Relaxed structures from a DFT study of the Zn vacancy at the threading screw (c-type) dislocation in ZnO (P63mc)

They can include metastable forms and reference structures, such as a clean host or a free molecule. Learned potentials proposed many of the starting structures, and made any amorphous part.

The defect in the dipole's cell (O336Zn335, charge +1, net moment 1 μB), relaxed in r2SCAN:
671
Lattice="17.7143 -19.567 2.6031 20.9673 19.567 -2.603 0 0 10.4225" pbc="T T T"
O 27.636 12.13 -1.484
O 17.998 12.155 -1.352
O 24.424 12.14 -1.283
O 16.344 14.983 -1.288
O 21.203 12.143 -1.234
O 19.557 14.977 -1.079
O 22.798 14.961 -1.062
Zn 14.755 10.236 -1.046
Zn 16.397 7.478 -0.853
Zn 27.691 10.248 -0.914
Zn 26.078 7.447 -0.792
Zn 17.986 10.268 -0.772
Zn 16.34 13.051 -0.807
O 21.152 17.766 -0.766
Zn 22.847 7.449 -0.654
Zn 19.606 7.452 -0.672
Zn 21.216 10.253 -0.662
Zn 24.454 10.253 -0.713
Zn 26.075 13.046 -0.694
Zn 17.999 4.65 -0.594
Zn 24.481 4.645 -0.575
Zn 22.826 13.049 -0.568
Zn 19.583 13.058 -0.595
Zn 21.236 4.658 -0.504
Zn 17.919 15.832 -0.418
Zn 21.186 15.835 -0.343
O 35.577 1.835 -0.17
O 5.113 4.648 -0.096
Zn 1.846 0.893 0.146
Zn 5.092 0.886 0.119
O 8.297 4.765 0.091
Zn 14.617 -0.895 0.173
Zn 27.675 -0.816 0.158
Zn 8.299 0.843 0.198
Zn 37.272 0.88 0.234
O 9.763 2.112 0.176
O 32.266 1.767 0.314
O 34.032 4.626 0.292
Zn 34.013 0.812 0.446
O 9.993 7.454 0.416
Zn 16.36 -3.666 0.504
Zn 6.718 3.661 0.512
O 11.451 -4.638 0.617
O 11.648 4.637 0.602
O 11.601 10.26 0.565
O 30.984 -4.69 0.72
O 30.823 4.631 0.711
Zn 11.541 1.534 0.753
O 13.217 7.462 0.787
Zn 27.617 -6.567 0.927
Zn 13.136 -3.588 0.853
Zn 9.826 3.911 0.926
Zn 8.28 6.572 0.856
O 29.243 7.443 0.911
O 14.81 10.28 0.935
Zn 29.214 -3.902 0.956
Zn 32.493 3.634 1.039
O 8.265 -4.609 1.095
O 29.294 1.738 1.094
O 13.451 1.983 1.079
O 27.64 4.615 1.143
O 14.842 4.69 1.131
O 16.43 7.473 1.127
O 27.626 10.244 1.066
Zn 11.563 -6.49 1.243
O 9.945 -1.71 1.2
Zn 11.54 6.515 1.216
O 26.03 7.438 1.186
O 18.007 10.308 1.208
O 16.376 13.16 1.174
O 22.827 7.444 1.327
O 19.613 7.451 1.308
O 21.21 10.278 1.317
O 24.42 10.274 1.267
O 26.021 13.091 1.289
Zn 9.946 -9.315 1.386
Zn 30.849 -6.563 1.35
O 5.071 -4.61 1.421
O 18.007 4.608 1.388
O 24.454 4.606 1.408
Zn 30.912 6.494 1.359
Zn 13.139 9.329 1.391
O 19.59 13.116 1.383
O 22.802 13.093 1.411
Zn 9.965 -3.688 1.51
O 21.228 4.617 1.478
Zn 29.298 9.314 1.538
Zn 8.341 -6.507 1.617
O 6.683 -1.811 1.593
O 32.413 -1.812 1.581
Zn 30.961 0.823 1.581
O 16.376 1.762 1.647
O 26.129 1.776 1.569
Zn 29.319 3.677 1.566
Zn 13.155 3.818 1.649
Zn 14.738 12.13 1.583
O 17.935 15.936 1.557
O 21.17 15.899 1.635
O 19.622 1.797 1.72
O 22.879 1.797 1.713
Zn 27.691 6.51 1.699
Zn 14.759 6.578 1.652
Zn 16.367 9.345 1.72
O 3.45 -1.808 1.774
O 35.586 -1.776 1.843
Zn 26.055 9.309 1.8
Zn 27.653 12.083 1.753
Zn 32.349 -3.829 1.861
Zn 17.979 6.514 1.899
Zn 24.455 6.511 1.932
Zn 19.582 9.331 1.902
Zn 22.824 9.323 1.929
Zn 24.434 12.124 1.948
Zn 17.941 12.16 1.878
Zn 16.246 14.985 1.932
Zn 6.74 -3.743 2.013
O 21.254 -0.99 2.037
Zn 16.348 3.715 1.982
Zn 26.101 3.713 2.003
Zn 21.214 6.523 1.996
Zn 21.187 12.128 1.995
O 17.958 -1.002 2.062
O 24.556 -0.998 2.05
O 27.875 -1.022 2.137
O 1.845 0.972 2.129
O 5.113 0.978 2.108
Zn 19.534 14.933 2.148
Zn 3.478 -3.736 2.2
O 14.582 -1.058 2.211
Zn 27.779 0.945 2.206
O 8.345 1.011 2.201
O 37.258 0.973 2.217
Zn 19.599 3.725 2.156
Zn 22.849 3.723 2.158
Zn 22.796 14.914 2.166
O 19.605 -3.758 2.338
O 22.874 -3.751 2.342
O 31.3 -1.07 2.263
Zn 8.241 -0.927 2.282
Zn 11.046 -0.641 2.266
Zn 14.655 0.948 2.271
Zn 17.988 0.939 2.431
Zn 21.247 0.942 2.447
Zn 24.516 0.948 2.407
O 33.983 0.99 2.439
O 19.568 -14.924 2.47
O 21.223 -6.526 2.532
O 16.339 -3.76 2.484
O 26.142 -3.738 2.467
Zn 1.838 -0.959 2.538
Zn 5.093 -0.964 2.462
O 6.744 3.752 2.502
Zn 21.134 17.694 2.457
O 16.301 -14.935 2.589
O 21.206 -12.122 2.608
O 19.592 -9.327 2.635
O 17.976 -6.533 2.597
O 24.482 -6.52 2.625
Zn 37.252 -0.966 2.592
O 17.956 -12.139 2.651
O 24.427 -12.077 2.721
O 22.83 -9.303 2.66
Zn 34.007 -0.965 2.664
O 11.545 1.119 2.702
O 14.713 -12.128 2.847
O 16.353 -9.344 2.76
O 14.73 -6.574 2.811
O 13.083 -3.8 2.843
Zn 16.319 -1.812 2.834
Zn 19.61 -1.831 2.764
Zn 22.893 -1.823 2.763
Zn 26.184 -1.8 2.85
Zn 3.484 1.822 2.837
O 8.349 6.566 2.832
O 26.086 -9.317 2.85
O 27.711 -6.519 2.904
O 29.37 -3.768 2.901
Zn 6.707 1.821 2.925
O 9.949 3.847 2.879
Zn 21.198 -15.892 3.018
O 13.103 -9.322 3.027
Zn 21.236 -4.618 3.028
Zn 29.504 -1.808 2.974
O 32.459 3.76 3.017
O 9.996 9.319 3.012
Zn 17.964 -15.892 3.063
Zn 17.996 -4.621 3.099
Zn 24.48 -4.606 3.097
Zn 35.678 1.81 3.054
Zn 5.098 4.633 3.124
Zn 19.596 -13.086 3.201
Zn 22.812 -13.083 3.236
O 11.478 -12.126 3.153
Zn 19.612 -7.44 3.212
Zn 22.831 -7.418 3.231
O 11.489 -6.506 3.225
Zn 9.817 1.916 3.226
O 11.603 6.492 3.199
Zn 14.739 -15.921 3.267
Zn 16.368 -13.091 3.32
Zn 17.999 -10.275 3.306
Zn 21.213 -10.258 3.26
Zn 16.401 -7.459 3.344
O 30.93 -6.488 3.332
Zn 14.786 -4.671 3.307
O 30.852 6.497 3.342
Zn 24.413 -10.225 3.376
O 9.883 -9.314 3.366
Zn 26.037 -7.435 3.42
Zn 27.652 -4.612 3.39
Zn 13.2 -1.935 3.4
Zn 8.253 4.679 3.394
O 13.209 9.292 3.371
Zn 14.772 -10.259 3.499
O 9.755 -3.837 3.481
O 30.773 1.064 3.544
Zn 32.529 1.864 3.522
O 29.192 3.75 3.549
Zn 34.144 4.658 3.477
O 29.242 9.308 3.52
Zn 13.15 -13.078 3.58
Zn 27.642 -10.246 3.637
Zn 13.168 -7.446 3.645
O 8.241 -6.548 3.599
O 13.15 3.585 3.619
O 14.794 6.457 3.627
Zn 9.927 7.445 3.633
O 14.82 12.112 3.559
O 27.623 6.512 3.679
O 16.41 9.29 3.697
O 27.618 12.109 3.734
Zn 11.553 -10.262 3.805
Zn 29.244 -7.439 3.754
Zn 11.541 -4.615 3.812
O 32.44 -3.518 3.809
O 26.019 9.312 3.779
Zn 11.541 10.258 3.798
Zn 11.479 4.633 3.855
Zn 30.919 4.622 3.932
O 18.007 6.464 3.878
O 24.427 6.472 3.913
O 19.606 9.305 3.881
O 22.818 9.308 3.909
O 17.992 12.141 3.857
O 24.42 12.144 3.928
O 16.369 14.985 3.913
Zn 9.946 -7.451 4.013
Zn 30.814 -4.653 3.976
O 6.655 -3.653 4.004
O 11.341 -1.392 3.967
O 16.386 3.641 3.96
O 26.043 3.635 3.987
O 21.217 6.483 3.975
Zn 13.125 7.433 4.034
O 21.203 12.136 3.976
O 19.608 3.669 4.134
O 22.828 3.666 4.136
Zn 29.302 7.442 4.13
O 19.574 14.962 4.13
O 22.806 14.961 4.149
O 3.431 -3.675 4.181
O 27.635 0.777 4.194
Zn 29.209 1.929 4.235
Zn 14.747 10.238 4.166
O 8.153 -0.801 4.264
O 14.64 0.834 4.273
Zn 12.809 1.721 4.327
Zn 14.702 4.604 4.323
Zn 27.68 10.228 4.306
Zn 8.259 -4.761 4.375
Zn 9.543 -2.141 4.354
O 5.02 -0.886 4.444
O 17.966 0.883 4.408
O 21.228 0.886 4.426
O 24.466 0.869 4.386
Zn 27.666 4.685 4.379
Zn 16.355 7.428 4.353
Zn 26.056 7.456 4.421
Zn 17.969 10.251 4.434
Zn 16.338 13.062 4.39
O 21.167 17.763 4.442
O 1.788 -0.899 4.52
Zn 19.587 7.442 4.535
Zn 21.206 10.246 4.548
Zn 24.443 10.257 4.498
Zn 26.07 13.053 4.519
Zn 5.078 -4.653 4.645
O 33.81 -0.889 4.608
O 37.187 -0.903 4.573
Zn 17.955 4.632 4.618
Zn 24.464 4.638 4.634
Zn 22.833 7.445 4.558
Zn 19.578 13.044 4.613
Zn 22.822 13.049 4.644
O 19.639 -1.876 4.748
O 22.93 -1.873 4.747
Zn 21.216 4.65 4.704
O 16.376 -1.879 4.824
O 26.281 -1.865 4.834
Zn 31.969 -1.78 4.773
Zn 16.271 1.846 4.778
Zn 26.115 1.843 4.831
O 3.486 1.865 4.82
Zn 17.94 15.818 4.787
Zn 6.649 -1.875 4.912
O 6.788 1.855 4.911
Zn 19.59 1.864 4.936
Zn 22.857 1.861 4.937
Zn 21.193 15.832 4.866
O 17.955 -15.824 5.044
O 21.207 -15.823 4.999
O 21.261 -4.642 5.01
Zn 3.428 -1.88 5.01
Zn 35.521 -1.866 5.038
O 29.831 -1.828 4.989
O 35.614 1.844 5.043
O 17.99 -4.648 5.081
O 24.551 -4.631 5.084
O 5.139 4.639 5.108
O 14.714 -15.834 5.246
O 19.597 -13.04 5.181
O 22.838 -13.028 5.217
O 21.229 -10.232 5.24
O 19.615 -7.439 5.193
O 22.872 -7.421 5.213
Zn 28.003 -0.921 5.221
O 10.112 1.878 5.156
O 16.347 -13.042 5.3
O 17.991 -10.258 5.285
O 16.389 -7.483 5.323
O 14.798 -4.767 5.288
Zn 18.014 -0.899 5.279
Zn 21.277 -0.91 5.256
Zn 24.578 -0.91 5.25
Zn 5.125 0.886 5.335
O 24.468 -10.213 5.354
O 26.128 -7.425 5.398
O 27.838 -4.604 5.366
O 13.329 -2.117 5.376
Zn 14.801 -0.855 5.39
Zn 1.862 0.895 5.357
Zn 8.467 0.882 5.404
Zn 37.292 0.879 5.445
O 8.398 4.647 5.364
Zn 17.95 -17.744 5.489
O 14.733 -10.237 5.479
O 32.547 2.057 5.509
O 34.117 4.738 5.462
O 13.115 -13.022 5.557
O 13.101 -7.452 5.63
Zn 19.63 -3.678 5.568
Zn 22.883 -3.678 5.565
O 10.005 7.439 5.614
Zn 19.594 -14.941 5.7
O 29.352 -7.451 5.732
Zn 16.384 -3.667 5.696
Zn 26.135 -3.647 5.712
Zn 34.061 0.814 5.666
Zn 6.735 3.658 5.741
Zn 16.374 -14.94 5.822
Zn 21.208 -12.113 5.839
O 11.494 -10.257 5.788
Zn 18.008 -6.478 5.821
Zn 21.232 -6.472 5.763
O 11.443 -4.636 5.812
O 11.634 4.634 5.828
O 11.602 10.243 5.777
Zn 17.998 -12.132 5.883
Zn 19.61 -9.295 5.865
Zn 22.822 -9.275 5.895
Zn 24.466 -6.46 5.856
O 31.031 -4.648 5.948
O 30.819 4.63 5.937
Zn 24.404 -12.087 5.965
Zn 16.406 -9.329 5.993
O 9.873 -7.456 5.997
Zn 29.381 -3.546 6.034
Zn 11.551 -1.539 5.96
O 13.205 7.439 6.011
Zn 14.785 -12.111 6.068
Zn 26.051 -9.286 6.077
Zn 14.817 -6.572 6.061
Zn 27.691 -6.452 6.107
Zn 13.269 -3.915 6.126
Zn 9.953 3.582 6.072
Zn 8.331 6.489 6.05
O 29.236 7.469 6.115
O 14.807 10.265 6.145
Zn 30.895 1.639 6.228
O 29.043 1.95 6.248
Zn 13.165 -9.319 6.255
O 9.637 -1.986 6.297
Zn 32.616 3.882 6.311
O 14.817 4.609 6.296
O 16.411 7.445 6.33
O 27.64 10.289 6.286
Zn 11.56 -12.127 6.387
Zn 11.552 -6.515 6.426
O 8.243 -4.688 6.352
O 13.143 1.706 6.401
O 27.584 4.696 6.362
O 26.014 7.48 6.4
O 18.008 10.281 6.414
O 16.401 13.106 6.374
Zn 11.525 6.487 6.452
O 19.612 7.448 6.517
O 22.824 7.451 6.538
O 21.213 10.277 6.528
O 24.42 10.292 6.478
O 26.037 13.11 6.499
Zn 9.949 -9.327 6.594
Zn 30.856 -6.502 6.579
O 5.071 -4.602 6.627
O 18.001 4.616 6.603
O 24.439 4.619 6.615
Zn 30.905 6.527 6.551
Zn 13.14 9.31 6.6
O 19.601 13.101 6.593
O 22.813 13.099 6.623
Zn 13.123 3.683 6.713
O 21.224 4.623 6.686
O 32.39 -1.703 6.791
O 16.398 1.806 6.776
O 26.092 1.778 6.816
Zn 14.746 6.503 6.826
Zn 29.304 9.339 6.75
Zn 14.743 12.117 6.781
O 17.973 15.914 6.768
O 21.193 15.897 6.846
Zn 8.329 -6.58 6.865
Zn 9.936 -3.821 6.863
O 6.71 -1.767 6.887
O 19.619 1.806 6.921
O 22.86 1.805 6.921
Zn 29.24 3.828 6.867
Zn 27.673 6.579 6.927
Zn 16.361 9.318 6.92
Zn 32.413 -3.693 7.011
O 3.458 -1.802 6.994
O 35.631 -1.796 7.023
Zn 26.063 9.351 7.014
Zn 17.974 6.521 7.107
Zn 24.454 6.523 7.142
Zn 19.589 9.325 7.113
Zn 22.831 9.328 7.14
Zn 17.963 12.125 7.088
Zn 16.32 14.906 7.145
Zn 6.739 -3.722 7.215
O 27.895 -1.081 7.245
O 21.262 -0.986 7.242
O 24.543 -0.997 7.239
Zn 16.344 3.736 7.203
Zn 26.08 3.72 7.21
Zn 21.214 6.526 7.206
Zn 21.204 12.125 7.206
Zn 24.452 12.142 7.158
O 17.987 -0.99 7.269
O 1.858 0.975 7.341
O 5.139 0.99 7.32
Zn 3.483 -3.733 7.417
O 14.754 -1.018 7.392
Zn 27.75 0.91 7.399
O 8.508 1.047 7.442
O 37.27 0.97 7.431
Zn 19.597 3.731 7.359
Zn 22.841 3.729 7.368
Zn 19.57 14.914 7.36
Zn 22.824 14.92 7.377
O 17.922 -17.705 7.473
O 22.883 -3.758 7.548
Zn 8.438 -0.96 7.501
Zn 12.036 0.642 7.468
Zn 14.844 0.92 7.474
O 19.62 -3.754 7.551
Zn 24.481 0.943 7.619
Zn 17.992 0.951 7.625
O 19.585 -14.925 7.682
O 21.232 -6.533 7.743
O 16.357 -3.758 7.687
O 26.145 -3.756 7.694
Zn 5.103 -0.95 7.687
Zn 31.279 -0.582 7.74
Zn 21.236 0.945 7.655
O 34.004 0.956 7.671
O 6.755 3.75 7.721
Zn 21.18 17.691 7.672
O 16.328 -14.924 7.804
O 21.222 -12.13 7.819
O 19.602 -9.33 7.846
O 17.987 -6.534 7.803
O 24.482 -6.53 7.835
Zn 1.845 -0.956 7.752
Zn 34.078 -1.004 7.839
Zn 37.274 -0.968 7.8
O 17.973 -12.134 7.863
O 24.464 -12.125 7.941
O 22.844 -9.322 7.874
O 11.55 -1.122 7.905
O 14.749 -12.085 8.048
O 16.37 -9.331 7.972
O 14.751 -6.564 8.039
O 29.378 -3.807 8.022
Zn 19.628 -1.827 7.98
Zn 22.889 -1.83 7.967
Zn 26.148 -1.808 8.015
Zn 3.503 1.826 8.043
O 8.359 6.565 8.026
O 26.087 -9.339 8.055
O 27.713 -6.565 8.082
O 13.146 -3.85 8.08
Zn 16.397 -1.826 8.105
O 30.861 1.196 8.139
Zn 6.78 1.803 8.077
O 10.006 3.793 8.061
Zn 21.216 -15.892 8.229
O 13.108 -9.31 8.236
Zn 21.246 -4.624 8.239
O 9.983 9.305 8.223
Zn 17.98 -15.891 8.277
Zn 18.015 -4.625 8.3
Zn 24.478 -4.619 8.318
Zn 35.694 1.809 8.263
O 32.49 3.773 8.278
Zn 5.108 4.621 8.346
Zn 19.607 -13.087 8.414
O 11.486 -12.106 8.371
Zn 19.62 -7.443 8.423
Zn 22.837 -7.435 8.443
O 11.489 -6.489 8.411
Zn 13.281 -1.918 8.42
O 11.601 6.499 8.434
Zn 14.757 -15.905 8.459
Zn 16.381 -13.081 8.531
Zn 22.825 -13.094 8.451
Zn 18.009 -10.273 8.521
Zn 21.22 -10.266 8.472
Zn 29.099 -1.961 8.513
Zn 8.309 4.665 8.532
O 30.847 6.494 8.532
Zn 24.427 -10.262 8.58
O 9.885 -9.285 8.576
Zn 16.422 -7.455 8.57
Zn 26.04 -7.456 8.615
O 30.923 -6.501 8.561
Zn 14.847 -4.674 8.591
Zn 27.676 -4.668 8.552
Zn 9.889 1.928 8.621
O 13.212 9.302 8.581
Zn 14.786 -10.229 8.715
O 13.328 3.83 8.685
Zn 34.186 4.672 8.743
O 29.246 9.305 8.73
Zn 13.193 -12.998 8.801
Zn 27.643 -10.267 8.843
Zn 13.17 -7.432 8.847
O 8.293 -6.453 8.842
O 9.94 -3.584 8.835
Zn 32.597 1.889 8.758
O 29.249 3.632 8.832
O 14.846 6.543 8.807
O 14.83 12.108 8.762
O 27.647 6.481 8.904
Zn 9.921 7.434 8.854
O 16.43 9.323 8.9
Zn 11.554 -10.237 9.02
Zn 29.24 -7.455 8.967
O 32.526 -3.639 8.994
Zn 11.547 4.61 9.025
O 26.033 9.308 8.993
Zn 11.531 10.229 9.008
Zn 11.615 -4.629 9.064
Zn 30.829 -4.639 9.14
O 18.025 6.478 9.09
O 24.439 6.477 9.122
O 19.615 9.313 9.094
O 22.825 9.311 9.12
Zn 9.964 -7.428 9.245
O 6.695 -3.645 9.194
O 11.743 1.38 9.178
O 16.422 3.645 9.194
O 26.056 3.647 9.19
Zn 30.926 4.638 9.159
O 21.229 6.488 9.186
Zn 13.142 7.44 9.226
O 19.635 3.671 9.34
O 22.845 3.674 9.348
O 3.462 -3.672 9.397
O 30.655 -1.14 9.44
O 27.715 0.785 9.397
Zn 29.312 7.443 9.355
Zn 8.388 -4.602 9.544
Zn 10.295 -1.725 9.549
O 8.45 -0.844 9.503
O 14.921 0.791 9.456
Zn 29.449 1.765 9.524
Zn 6.729 -7.422 9.563
O 18.049 0.872 9.606
O 21.258 0.884 9.635
O 24.485 0.878 9.599
Zn 13.538 2.134 9.556
Zn 27.712 4.638 9.592
Zn 14.825 4.753 9.576
O 1.832 -0.903 9.734
O 5.111 -0.895 9.666
O 33.954 -0.927 9.817
O 37.239 -0.904 9.783
Zn 5.127 -4.631 9.858
Zn 32.284 -1.967 10.008
Zn 6.819 -1.853 10.017
O 19.596 -1.878 9.964
O 22.865 -1.882 9.952
O 26.111 -1.871 10.007
O 3.464 1.867 10.026
Zn 26.149 1.855 9.999
O 16.294 -1.866 10.092
O 6.72 1.87 10.068
Zn 16.431 1.864 10.094
O 21.212 -15.818 10.209
O 21.23 -4.648 10.221
Zn 3.492 -1.872 10.212
Zn 19.641 1.873 10.158
Zn 22.876 1.872 10.152
O 17.957 -15.824 10.258
O 17.955 -4.644 10.286
O 24.498 -4.649 10.299
Zn 35.62 -1.9 10.281
O 14.709 -15.836 10.447
O 19.589 -13.037 10.393
O 22.83 -13.041 10.43
O 19.591 -7.438 10.405
O 22.845 -7.432 10.422
O 28.956 -2.252 10.425
O 12.965 -1.887 10.352
O 16.34 -13.041 10.513
O 17.97 -10.245 10.501
O 21.213 -10.237 10.452
O 16.345 -7.443 10.548
O 27.689 -4.774 10.538
Zn 17.965 -0.9 10.499
Zn 21.23 -0.908 10.474
Zn 24.471 -0.894 10.485
O 24.444 -10.238 10.558
O 26.068 -7.485 10.596
O 14.69 -4.652 10.563
Zn 17.962 -17.744 10.701
O 14.725 -10.232 10.695
O 13.117 -13.025 10.78
O 13.084 -7.445 10.828
Zn 19.602 -3.682 10.779
Zn 22.848 -3.682 10.782
Zn 19.597 -14.939 10.911
Zn 26.09 -3.66 10.898
Zn 16.374 -14.941 11.028
O 11.49 -10.253 10.999
O 29.321 -7.477 10.951
Zn 17.99 -6.473 11.04
Zn 21.213 -6.477 10.975
Zn 17.99 -12.124 11.094
Zn 21.206 -12.118 11.05
Zn 19.599 -9.295 11.078
Zn 22.811 -9.286 11.103
Zn 24.44 -6.476 11.064
Zn 24.406 -12.113 11.164
Zn 16.388 -9.299 11.206
O 9.882 -7.442 11.223
Zn 14.788 -12.101 11.292
Zn 26.024 -9.331 11.291
Zn 14.761 -6.492 11.258
Zn 13.159 -9.303 11.469
Zn 11.552 -12.123 11.595
O 17.906 -17.707 12.685
